Calculations on HfV2O4 (space group I41/amd) with HSE06 hybrid DFT yield a volume of 10 Å^3/atom.
Calculations on AlGa₂In₂N₅ (space group R3m, rhombohedral) with HSE12 yield a computed minimum direct band gap of 1.969 eV.
Calculations on W₂Ca₃N₆ (space group I4/mmm, tetragonal) (ε_biax = -1.2% in the (001) plane) with r2SCAN meta-GGA yield a volume of 13 Å^3/atom.
With DFT-LDA, we obtain for Y₄Sb₂S₃ (space group P3̄m1, trigonal) a DOS within ~0.2 eV of E_F of 0.145 states/eV per atom.
Calculations on SnZrTiC (space group P6₃mc, hexagonal) with TPSS yield a formation energy of -0.9 eV atom⁻¹.
Calculations on PtLaGe₃ (space group I4mm, tetragonal) (-1.5% uniaxial strain parallel to [001]) with MACE-MPA-0 (machine-learned potential) yield a strain energy per atom of 1.295 meV/atom and an applied uniaxial stress (σ > 0 for tension) of -1.329 GPa.
Calculations on Zn₄RbP₃ (space group R3̄m, rhombohedral) (at the lattice parameters of KZn₄P₃) with WC yield a computed minimum direct band gap of 0.288 eV.
Calculations on CdBeGeS₃O (space group P1, triclinic) with HSE06 hybrid DFT yield a volume of 19 Å^3/atom.